Relaxed structures from a DFT study of interstitial O near the interface of monoclinic HfO2(001) on amorphous SiO2

They can include metastable forms and reference structures, such as a clean host or a free molecule. Learned potentials proposed many of the starting structures, and made any amorphous part.

A periodic cell (Hf50O179Si39, charge -2), relaxed in r2SCAN:
268
Lattice="11.4649 0 0 0.1224 11.5557 0 0 0 26.6217" pbc="T T T"
O 10.508 1.846 0.122
O 0.537 4.096 0.072
O 2.894 8.653 0.121
O 7.945 8.826 0.113
O 3.469 11.335 0.085
O 1.173 6.747 0.205
O 6.209 4.174 0.302
O 2.802 2.313 0.514
O 9.653 5.325 0.517
O 0.602 9.333 0.539
O 7.472 0.243 0.675
Hf 5.691 11.414 0.734
O 5.455 7.008 0.819
Hf 3.539 6.79 1.021
Hf 10.007 9.035 1
Hf 0.802 2.258 1.242
Hf 7.797 4.503 1.271
Hf 9.147 0.804 1.442
Hf 4.779 3.205 1.398
Hf 0.16 5.607 1.608
Hf 2.443 10.126 1.575
O 3.646 4.888 1.743
Hf 6.845 7.986 1.71
O 1.219 0.338 1.77
O 8.345 2.701 1.82
O 5.886 9.729 1.893
O 10.645 7.368 1.996
O 5.521 1.462 2.368
O 10.164 10.707 2.406
O 7.792 6.177 2.486
O 0.956 3.798 2.55
O 3.336 8.387 2.588
O 10.848 1.781 2.745
O 8.642 8.694 2.729
O 6.33 4.038 2.829
O 1.754 6.308 2.782
O 3.918 11.002 2.759
O 3.609 2.881 3.244
O 8.215 0.605 3.348
O 10.396 5.157 3.269
O 1.298 9.776 3.284
O 5.958 7.617 3.543
Hf 0.25 0.038 3.669
Hf 7.199 2.34 3.739
Hf 2.675 4.641 3.708
Hf 9.529 7.002 3.743
Hf 4.886 9.383 3.777
Hf 4.029 1.08 4.06
Hf 8.694 10.315 4.132
Hf 10.907 3.378 4.194
Hf 6.378 5.697 4.216
Hf 1.827 7.965 4.153
O 1.985 0.827 4.386
O 6.685 10.099 4.446
O 8.904 3.129 4.493
O 4.37 5.441 4.455
O 11.276 7.606 4.538
O 10.596 10.583 5.043
O 5.934 1.339 5.062
O 1.372 3.68 5.09
O 8.289 5.954 5.142
O 3.705 8.288 5.173
O 11.192 1.493 5.311
O 4.41 10.769 5.348
O 6.654 3.809 5.39
O 2.118 6.131 5.39
O 8.991 8.416 5.367
O 3.653 2.057 5.914
O 1.413 9.004 5.919
O 8.332 11.197 6.005
O 10.57 4.331 6.059
O 6.013 6.584 6.08
Hf 1.642 1.774 6.282
Hf 10.891 8.681 6.343
Hf 6.315 10.995 6.347
Hf 8.535 4.044 6.434
Hf 3.981 6.394 6.395
Hf 9.943 0.444 6.72
Hf 5.395 2.765 6.77
Hf 0.845 5.15 6.8
Hf 7.752 7.373 6.818
Hf 3.152 9.7 6.774
O 8.835 2.126 6.991
O 2.172 11.489 7.027
O 4.384 4.543 7.099
O 6.71 9.124 7.068
O 11.341 6.918 7.19
O 10.952 10.294 7.643
O 6.262 1.054 7.71
O 1.688 3.389 7.684
O 8.638 5.69 7.785
O 4.055 7.999 7.771
O 0.121 1.352 7.878
O 4.814 10.557 7.942
O 7.025 3.664 7.984
O 2.519 5.987 8.006
O 9.393 8.234 8.036
O 2.061 9.359 8.516
O 9.026 0.155 8.628
O 4.316 2.466 8.555
O 11.482 4.96 8.713
O 6.716 7.083 8.691
Hf 1.099 11.174 8.885
Hf 8.089 1.911 9.029
Hf 3.348 4.248 8.967
Hf 5.702 8.845 8.957
Hf 10.306 6.592 9.095
O 9.612 3.264 9.174
Hf 4.763 0.641 9.34
Hf 0.169 2.991 9.274
Hf 7.134 5.229 9.418
Hf 9.451 9.831 9.419
Hf 2.534 7.617 9.481
O 2.734 0.279 9.671
O 7.426 9.634 9.653
O 5.099 4.966 9.81
O 0.564 7.285 9.939
O 11.339 10.192 10.233
O 6.652 0.843 10.299
O 2.08 3.226 10.283
O 0.441 1.138 10.412
O 8.974 5.576 10.436
O 4.476 7.757 10.406
O 7.273 3.413 10.536
O 5.165 10.249 10.522
O 2.83 5.653 10.602
O 9.765 8.015 10.756
O 9.181 1.704 10.94
O 4.386 1.636 11.107
O 2.18 8.907 11.124
O 11.269 3.801 11.227
O 9.041 10.682 11.268
Hf 9.23 3.692 11.447
Hf 2.301 1.204 11.514
O 6.723 6.077 11.509
Hf 4.739 5.931 11.612
Hf 7.1 10.453 11.615
Hf 10.477 0.331 11.752
Hf 6.25 2.187 11.837
Hf 0.186 8.42 11.77
Hf 1.59 4.583 11.976
Hf 3.924 9.481 11.95
Hf 8.442 7.007 12.303
O 7.406 8.656 12.258
O 3.149 11.184 12.363
O 5.085 3.829 12.533
O 1.481 6.922 12.535
O 2.567 2.883 12.809
O 11.152 10.097 12.789
O 0.759 0.606 12.906
O 7.228 0.637 12.969
O 7.831 2.99 13.024
O 9.397 4.988 13.014
O 4.044 7.677 13.011
O 5.54 10.459 13.111
O 3.288 5.363 13.194
O 10.5 7.158 13.189
O 9.793 1.25 13.451
Si 4.022 3.055 13.519
O 0.497 4.82 13.592
Si 2.732 6.851 13.554
O 4.791 1.558 13.656
Si 8.299 1.625 13.797
Si 10.614 5.631 13.883
O 1.608 9.492 14.067
Si 0.648 10.946 14.051
Si 5.152 11.546 14.246
O 7.997 6.869 14.293
O 3.838 3.514 15.022
O 3.943 10.826 15.004
O 2.34 7.224 15.087
O 10.81 10.791 15.102
O 1.445 0.197 15.263
O 8.019 1.776 15.405
Si 1.576 8.617 15.446
O 6.046 0.209 15.48
O 10.45 5.417 15.496
O 8.919 8.958 15.615
Si 8.11 7.547 15.724
O 11.497 8.391 15.855
Si 10.36 9.563 16.004
Si 2.747 11.032 16.051
Si 6.741 1.381 16.323
O 6.645 7.821 16.351
Si 4.435 3.566 16.5
O 5.798 2.689 16.582
O 2.314 9.532 16.569
O 4.641 5.136 16.81
O 8.809 6.675 16.941
Si 10.139 5.771 17.034
O 3.183 0.329 17.307
O 3.285 2.989 17.477
O 10.289 10.03 17.548
O 4.438 7.709 17.607
O 11.372 6.593 17.7
Si 5.958 8.297 17.711
O 7.091 0.764 17.785
O 6.186 9.883 17.834
Si 4.037 6.162 17.906
O 2.449 6.014 18.046
O 9.957 4.529 18.119
Si 2.905 1.617 18.227
O 1.353 1.624 18.654
Si 6.945 11.009 18.715
Si 1.055 6.319 18.785
O 6.529 7.678 19.12
Si 9.998 10.43 19.06
O 4.765 5.721 19.289
O 8.391 10.542 19.303
O 10.625 0.262 19.409
O 3.888 1.552 19.497
Si 10.613 4.277 19.607
O 0.577 5.048 19.67
O 1.241 7.613 19.721
Si 0.251 1.374 19.808
O 5.912 11.286 19.936
O 10.87 2.732 19.976
Si 6.004 6.447 20.022
O 10.656 9.303 20.036
O 7.238 5.443 20.259
O 1.747 10.056 20.463
Si 4.726 0.743 20.602
Si 0.656 8.844 20.555
O 9.677 4.837 20.811
O 1.065 0.94 21.165
O 5.673 1.783 21.388
Si 8.225 5.008 21.464
O 5.413 6.865 21.486
O 3.71 11.552 21.519
Si 2.115 11.207 21.56
O 5.138 4.241 21.991
O 7.653 3.587 22.061
O 0.532 8.426 22.118
Si 6.145 3.01 22.303
Si 4.999 5.748 22.584
O 8.244 6.189 22.605
O 1.674 10.605 23.02
O 3.525 5.893 23.166
Si 0.728 9.324 23.445
O 6.016 2.436 23.822
O 6.004 5.859 23.848
Si 7.407 6.622 23.95
O 10.755 9.806 23.972
O 7.131 8.186 24.239
O 10.137 0.706 24.343
O 11.228 2.997 24.437
O 1.745 4.635 24.395
O 8.273 10.433 24.519
O 3.525 1.453 24.592
Si 3.236 5.187 24.61
O 1.352 8.429 24.629
O 10.761 5.532 24.76
Si 9.802 10.775 24.825
Si 4.819 2.431 24.894
O 4.194 3.912 24.931
Si 0.349 4.363 25.085
Si 11.098 1.617 25.225
O 8.197 6.037 25.236
Si 7.274 9.417 25.313
O 1.137 1.074 25.665
O 5.948 10.207 25.741
O 3.456 6.221 25.768
Si 9.715 6.242 25.769
Si 2.768 1.106 25.988
O 10.157 7.754 26
Si 1.393 8.237 26.228
O 5.253 1.841 26.357
O 9.982 10.777 26.436

A periodic cell (Hf50O179Si39, charge -2), relaxed in r2SCAN:
268
Lattice="11.4649 0 0 0.1224 11.5557 0 0 0 26.6217" pbc="T T T"
O 10.52 1.823 0.124
O 0.539 4.075 0.075
O 2.919 8.626 0.133
O 7.962 8.805 0.109
O 3.486 11.318 0.082
O 1.18 6.727 0.207
O 6.241 4.151 0.298
O 2.828 2.297 0.512
O 9.665 5.32 0.5
O 0.627 9.316 0.546
O 7.5 0.225 0.671
Hf 5.719 11.4 0.723
O 5.472 6.988 0.835
Hf 3.556 6.77 1.048
Hf 10.03 9.019 1.002
Hf 0.822 2.241 1.239
Hf 7.824 4.487 1.272
Hf 9.17 0.787 1.446
Hf 4.807 3.185 1.385
Hf 0.176 5.589 1.604
Hf 2.469 10.113 1.578
O 3.676 4.859 1.746
Hf 6.867 7.973 1.708
O 1.242 0.324 1.768
O 8.372 2.685 1.822
O 5.908 9.718 1.888
O 10.665 7.352 1.995
O 5.548 1.447 2.356
O 10.19 10.693 2.411
O 0.981 3.784 2.546
O 7.816 6.165 2.483
O 3.362 8.38 2.595
O 10.87 1.768 2.74
O 8.665 8.683 2.734
O 6.357 4.023 2.828
O 1.788 6.296 2.763
O 3.941 10.99 2.765
O 3.643 2.865 3.246
O 10.416 5.143 3.264
O 1.32 9.765 3.283
O 8.24 0.591 3.352
O 5.99 7.611 3.546
Hf 0.273 0.027 3.668
Hf 7.225 2.328 3.738
Hf 2.704 4.625 3.697
Hf 9.554 6.992 3.746
Hf 4.917 9.374 3.778
Hf 4.057 1.067 4.061
Hf 1.85 7.954 4.147
Hf 8.72 10.303 4.142
Hf 10.93 3.363 4.188
Hf 6.41 5.686 4.209
O 2.011 0.821 4.379
O 4.399 5.439 4.437
O 8.928 3.114 4.493
O 11.301 7.594 4.54
O 6.714 10.092 4.451
O 5.964 1.329 5.065
O 1.396 3.667 5.078
O 8.316 5.944 5.135
O 10.626 10.572 5.053
O 3.73 8.278 5.163
O 11.21 1.479 5.3
O 6.682 3.8 5.392
O 2.142 6.12 5.365
O 9.023 8.41 5.377
O 4.443 10.757 5.353
O 3.685 2.034 5.924
O 1.442 8.996 5.911
O 8.363 11.183 6.021
O 10.594 4.319 6.053
O 6.041 6.577 6.074
Hf 1.667 1.772 6.267
Hf 10.921 8.683 6.349
Hf 8.56 4.032 6.431
Hf 4.01 6.384 6.374
Hf 6.344 10.99 6.359
Hf 9.974 0.433 6.736
Hf 5.43 2.752 6.774
Hf 0.869 5.152 6.779
Hf 7.773 7.371 6.819
Hf 3.185 9.687 6.761
O 8.861 2.11 6.999
O 2.197 11.477 7.009
O 4.409 4.525 7.067
O 6.739 9.129 7.077
O 11.375 6.925 7.192
O 6.305 1.039 7.728
O 1.719 3.393 7.66
O 4.081 7.99 7.746
O 10.98 10.283 7.667
O 0.157 1.352 7.843
O 8.656 5.682 7.768
O 7.063 3.644 7.991
O 2.54 5.975 7.965
O 4.835 10.555 7.962
O 9.411 8.227 8.067
O 2.086 9.355 8.496
O 4.377 2.472 8.576
O 9.078 0.158 8.681
O 11.503 4.966 8.69
O 6.754 7.103 8.679
Hf 3.398 4.253 8.946
Hf 1.163 11.175 8.854
Hf 8.106 1.91 9.038
Hf 5.71 8.85 8.969
Hf 10.353 6.605 9.115
Hf 0.21 3.004 9.233
O 9.64 3.233 9.186
Hf 4.785 0.643 9.37
Hf 7.188 5.247 9.399
Hf 2.554 7.589 9.443
Hf 9.441 9.797 9.472
O 2.767 0.334 9.641
O 5.165 4.998 9.735
O 7.422 9.636 9.701
O 0.568 7.305 9.97
O 6.689 0.88 10.338
O 0.498 1.145 10.322
O 2.105 3.235 10.252
O 4.486 7.784 10.35
O 11.36 10.232 10.294
O 9.034 5.593 10.409
O 2.902 5.64 10.536
O 7.335 3.445 10.569
O 5.161 10.258 10.586
O 9.784 8.06 10.835
O 9.261 1.714 11.026
O 2.203 8.851 11.044
O 4.414 1.606 11.156
O 11.293 3.814 11.178
O 9.02 10.679 11.307
Hf 9.276 3.723 11.44
O 6.79 6.17 11.446
Hf 2.283 1.263 11.536
Hf 10.553 0.293 11.557
Hf 4.793 5.976 11.553
Hf 7.064 10.467 11.671
Hf 6.27 2.224 11.873
Hf 1.59 4.595 11.937
Hf 0.322 8.442 11.888
Hf 3.858 9.483 11.99
O 2.877 11.117 12.247
Hf 8.465 7.066 12.323
O 5.201 3.999 12.415
O 1.518 6.689 12.384
O 7.369 8.712 12.38
O 2.649 2.951 12.789
O 0.562 0.907 12.886
O 4.122 7.577 12.912
O 7.221 0.581 13.01
O 9.396 5.067 12.981
O 11.226 10.206 12.95
O 8.023 2.88 13.062
O 3.344 5.307 13.168
O 5.297 10.644 13.197
O 10.598 7.184 13.253
Si 4.048 3.455 13.47
Si 2.721 6.892 13.494
O 9.817 0.926 13.622
O 4.999 1.905 13.612
O 0.473 4.733 13.574
O 1.913 8.744 13.556
Si 8.314 1.487 13.851
Si 10.649 5.627 13.876
Si 11.306 11.446 14.115
Si 4.884 0.337 14.2
O 8.001 6.884 14.308
O 3.376 0.318 14.737
O 3.939 3.694 15.035
O 2.421 7.009 15.121
Si 1.765 8.525 15.169
O 10.232 10.723 15.206
O 0.885 0.05 15.277
O 7.967 1.655 15.433
O 5.795 0.284 15.541
O 10.467 5.404 15.486
O 0.268 8.578 15.739
Si 8.066 7.327 15.832
Si 2.477 11.245 15.788
O 2.663 9.634 15.931
O 9.085 8.562 16.044
Si 10.411 9.45 16.14
Si 6.654 1.381 16.353
O 6.61 7.751 16.397
Si 4.447 3.604 16.537
O 5.83 2.759 16.63
O 8.557 6.203 16.937
O 4.615 5.14 16.99
Si 10.047 5.599 17.026
O 2.701 0.29 17.24
O 3.266 2.911 17.397
O 4.351 7.749 17.597
O 11.15 6.601 17.705
Si 5.888 8.29 17.716
O 10.582 9.924 17.681
O 7.02 0.752 17.8
O 6.159 9.875 17.814
O 2.303 6.08 17.981
Si 3.903 6.222 17.952
O 10.034 4.323 18.077
Si 2.803 1.585 18.177
Si 0.908 6.364 18.737
Si 6.951 10.973 18.703
O 1.337 1.817 18.793
Si 10.062 10.449 19.098
O 6.419 7.704 19.152
O 8.439 10.52 19.182
O 3.918 1.322 19.304
O 10.629 0.325 19.406
O 4.531 5.874 19.412
Si 10.588 4.247 19.623
O 1.106 7.673 19.642
O 0.508 5.094 19.666
Si 0.238 1.418 19.904
O 5.99 11.223 19.992
Si 5.87 6.495 20.066
O 10.85 2.757 20.17
O 7.078 5.44 20.231
O 10.622 9.413 20.221
Si 4.733 0.689 20.533
O 1.761 10.042 20.476
Si 0.636 8.864 20.593
O 9.56 4.891 20.697
O 1.056 0.907 21.228
O 5.588 1.848 21.256
Si 8.124 5.019 21.393
O 3.722 11.553 21.496
O 5.389 6.911 21.568
Si 2.136 11.185 21.578
O 7.596 3.581 21.991
O 5.091 4.268 22.006
O 0.597 8.379 22.139
Si 6.087 3.011 22.239
O 8.181 6.183 22.549
Si 4.977 5.763 22.634
O 1.727 10.568 23.039
O 3.506 5.905 23.219
Si 0.774 9.291 23.46
O 5.977 2.377 23.737
O 5.998 5.841 23.886
Si 7.404 6.609 23.93
O 10.797 9.78 23.972
O 7.135 8.171 24.23
O 10.161 0.676 24.338
O 11.211 2.982 24.441
O 1.768 4.561 24.412
O 8.307 10.399 24.511
O 3.524 1.428 24.583
Si 3.243 5.148 24.64
O 1.39 8.398 24.644
O 10.802 5.531 24.754
Si 9.835 10.744 24.823
Si 4.828 2.395 24.863
O 4.226 3.884 24.925
Si 0.357 4.338 25.088
Si 11.106 1.599 25.226
O 8.237 6.025 25.187
Si 7.296 9.397 25.306
O 1.15 1.071 25.67
O 5.975 10.196 25.73
O 3.458 6.164 25.812
Si 9.74 6.237 25.751
Si 2.783 1.089 25.988
O 10.177 7.748 25.995
Si 1.417 8.216 26.241
O 5.283 1.816 26.326
O 10.008 10.754 26.434

A periodic cell (Hf50O179Si39), relaxed in r2SCAN:
268
Lattice="11.4649 0 0 0.1224 11.5557 0 0 0 26.6217" pbc="T T T"
O 0.53 4.084 0.049
O 10.491 1.84 0.099
O 2.883 8.648 0.096
O 7.939 8.841 0.108
O 3.451 11.325 0.086
O 1.177 6.735 0.209
O 6.159 4.168 0.296
O 2.783 2.302 0.512
O 9.648 5.302 0.525
O 0.59 9.319 0.52
O 7.451 0.254 0.631
Hf 5.678 11.407 0.695
O 5.461 7.017 0.759
Hf 3.55 6.787 0.959
Hf 9.998 9.023 0.978
Hf 0.782 2.241 1.216
Hf 7.766 4.497 1.237
Hf 9.127 0.791 1.403
Hf 4.737 3.198 1.385
Hf 0.141 5.588 1.582
Hf 2.417 10.108 1.552
O 3.622 4.902 1.748
Hf 6.833 7.991 1.677
O 1.198 0.321 1.77
O 8.314 2.692 1.801
O 5.869 9.732 1.892
O 10.64 7.361 1.997
O 5.488 1.456 2.366
O 10.143 10.697 2.403
O 0.928 3.78 2.539
O 7.761 6.173 2.458
O 3.307 8.366 2.57
O 10.822 1.757 2.733
O 8.625 8.679 2.721
O 6.307 4.031 2.819
O 1.696 6.285 2.812
O 3.879 10.981 2.768
O 3.565 2.865 3.234
O 10.345 5.129 3.231
O 8.159 0.571 3.294
O 1.268 9.751 3.277
O 5.907 7.591 3.5
Hf 0.229 0.017 3.651
Hf 7.16 2.308 3.687
Hf 2.64 4.631 3.693
Hf 9.512 6.984 3.708
Hf 4.857 9.363 3.748
Hf 3.996 1.065 4.03
Hf 10.877 3.364 4.148
Hf 1.796 7.944 4.13
Hf 8.686 10.31 4.1
Hf 6.337 5.697 4.17
O 1.957 0.805 4.398
O 8.871 3.063 4.488
O 4.341 5.403 4.473
O 6.674 10.046 4.456
O 11.248 7.578 4.553
O 5.891 1.324 5.042
O 10.572 10.563 5.047
O 1.333 3.65 5.095
O 8.241 5.941 5.108
O 3.675 8.259 5.162
O 11.167 1.482 5.325
O 4.393 10.739 5.346
O 6.62 3.793 5.385
O 2.088 6.097 5.408
O 8.97 8.4 5.367
O 3.621 2.057 5.908
O 1.391 8.984 5.923
O 8.306 11.291 5.944
O 10.52 4.392 5.952
O 5.98 6.598 6.054
Hf 1.613 1.756 6.275
Hf 8.502 4.069 6.341
Hf 10.875 8.643 6.334
Hf 6.303 10.973 6.3
Hf 3.952 6.369 6.378
Hf 9.931 0.432 6.709
Hf 5.344 2.758 6.722
Hf 3.138 9.663 6.745
Hf 0.798 5.082 6.774
Hf 7.724 7.359 6.78
O 2.165 11.459 7.025
O 8.964 2.233 7.096
O 4.396 4.543 7.138
O 6.736 9.134 7.097
O 11.345 6.88 7.214
O 10.914 10.29 7.647
O 6.247 1.057 7.672
O 1.687 3.372 7.705
O 8.598 5.669 7.753
O 4.038 7.967 7.77
O 0.13 1.318 7.923
O 4.813 10.536 7.935
O 7.042 3.643 7.997
O 2.477 5.932 8.038
O 9.376 8.21 8.026
O 8.885 0.111 8.55
O 2.05 9.32 8.518
O 4.319 2.445 8.553
O 11.187 4.739 8.583
O 6.691 7.053 8.682
Hf 7.949 1.897 8.904
Hf 5.696 8.825 8.946
Hf 1.131 11.144 8.855
Hf 3.354 4.223 8.978
Hf 10.268 6.539 9.052
Hf 4.759 0.61 9.3
Hf 0.205 2.934 9.351
Hf 7.114 5.228 9.42
Hf 9.41 9.834 9.358
Hf 2.531 7.567 9.456
O 2.762 0.268 9.648
O 7.425 9.56 9.72
O 9.667 2.566 9.771
O 5.119 4.903 9.868
O 0.566 7.113 9.906
O 11.318 10.124 10.197
O 6.66 0.85 10.286
O 2.065 3.184 10.302
O 8.969 5.458 10.375
O 4.472 7.745 10.403
O 0.513 0.999 10.5
O 5.177 10.243 10.523
O 7.351 3.325 10.555
O 2.864 5.616 10.645
O 9.73 7.94 10.726
O 4.378 1.619 11.091
O 2.151 8.819 11.129
O 11.288 4.015 11.178
O 9.016 10.915 11.165
Hf 2.356 1.204 11.511
Hf 9.237 3.716 11.538
O 6.741 6.11 11.533
Hf 4.74 5.918 11.649
Hf 7.098 10.466 11.618
Hf 0.156 8.215 11.726
Hf 6.193 2.195 11.829
Hf 10.841 11.444 11.776
Hf 3.899 9.451 11.909
Hf 1.58 4.596 12.029
O 9.878 1.802 12.202
O 3.074 11.136 12.332
Hf 8.44 7.033 12.371
O 7.532 8.75 12.36
O 5.057 3.837 12.539
O 1.498 6.849 12.6
O 11.046 9.77 12.741
O 2.566 2.873 12.823
O 7.251 0.668 12.965
O 4.043 7.697 13.021
O 0.735 0.59 13.117
O 7.713 3.042 13.082
O 9.371 4.945 13.095
O 5.502 10.498 13.103
O 10.514 7.056 13.18
O 3.33 5.374 13.293
O 9.756 1.431 13.621
O 4.809 1.579 13.641
Si 4.006 3.077 13.558
Si 2.756 6.865 13.617
O 0.492 4.742 13.66
Si 8.144 1.71 13.885
Si 10.618 5.57 13.946
Si 5.035 0.018 14.264
O 8.061 6.919 14.343
O 1.623 9.781 14.276
Si 0.842 11.246 14.457
O 3.789 3.447 15.074
O 2.335 7.377 15.099
O 3.916 10.967 15.056
O 10.831 10.97 15.111
O 6.087 0.209 15.471
O 8.006 1.789 15.488
O 10.433 5.395 15.548
O 8.969 9.081 15.549
Si 1.62 8.766 15.554
O 1.541 0.409 15.681
Si 8.199 7.651 15.755
O 11.536 8.585 15.964
Si 10.363 9.721 16.032
Si 2.901 11.106 16.291
Si 6.711 1.367 16.399
O 6.733 7.879 16.382
Si 4.418 3.562 16.541
O 5.775 2.676 16.601
O 2.427 9.595 16.708
O 4.65 5.139 16.766
O 8.965 6.854 16.973
Si 10.218 5.843 17.085
O 3.437 0.343 17.524
O 10.204 10.251 17.538
O 3.304 3.005 17.562
O 0.076 6.595 17.634
O 4.529 7.694 17.633
O 7.067 0.767 17.848
Si 6.038 8.297 17.762
Si 4.135 6.146 17.928
O 6.226 9.886 17.893
O 2.558 6.006 18.13
O 9.985 4.657 18.209
Si 3.001 1.653 18.383
O 1.435 1.539 18.727
Si 1.151 6.368 18.808
Si 6.939 11.018 18.8
O 6.629 7.661 19.147
Si 9.995 10.519 19.103
O 4.931 5.651 19.247
O 8.393 10.596 19.397
O 10.629 0.328 19.505
O 3.948 1.696 19.676
Si 10.679 4.354 19.676
O 0.624 5.152 19.732
O 1.318 7.705 19.678
Si 0.299 1.407 19.877
O 10.977 2.803 19.96
Si 6.112 6.414 20.036
O 10.696 9.331 19.959
O 5.868 11.283 19.98
O 7.351 5.433 20.309
Si 0.69 8.903 20.532
O 1.756 10.137 20.488
Si 4.759 0.769 20.716
O 9.768 4.844 20.924
O 1.082 0.996 21.258
O 5.792 1.719 21.504
Si 8.301 5.003 21.545
O 5.452 6.825 21.47
O 3.598 0.029 21.604
Si 2.124 11.248 21.628
O 5.202 4.202 21.988
O 7.726 3.582 22.138
O 0.526 8.459 22.083
Si 6.222 2.999 22.367
Si 5.021 5.71 22.564
O 8.276 6.184 22.681
O 3.532 5.843 23.112
O 1.666 10.607 23.064
Si 0.715 9.316 23.438
O 6.053 2.473 23.898
O 5.99 5.841 23.856
Si 7.387 6.606 23.989
O 10.738 9.779 23.978
O 10.134 0.69 24.324
O 7.117 8.172 24.252
O 11.232 2.983 24.41
O 1.707 4.676 24.362
O 8.257 10.433 24.51
O 3.529 1.436 24.587
Si 3.215 5.181 24.566
O 1.328 8.391 24.609
O 10.708 5.503 24.752
Si 9.79 10.766 24.812
Si 4.807 2.434 24.904
O 4.141 3.895 24.936
Si 0.328 4.357 25.06
Si 11.091 1.609 25.201
O 8.144 6.027 25.307
Si 7.262 9.416 25.3
O 1.127 1.071 25.668
O 3.449 6.226 25.717
O 5.928 10.193 25.729
Si 9.687 6.218 25.776
Si 2.76 1.096 25.977
O 10.141 7.727 26.007
Si 1.381 8.219 26.206
O 5.22 1.832 26.372
O 9.966 10.774 26.429
